Computed values

DFT-PBE run on NbW2MoSi8 (010) in Cmmm, No. 65, 4.0 Å thin film finished: density of states within about 0.2 eV of the Fermi level = 1.033 states/eV per atom
RPBE run on Zr, (111)-cut slab, slab thickness of about 10 Å finished: density of states within about 0.2 eV of the Fermi level = 1.755 states/eV per atom